Q: What does HSE06 give for the (110) surface of Sr3PdIrO6 (C2/c) (ending in O over Sr, from the bulk band edges)?
A: The electron affinity is 2.50 eV.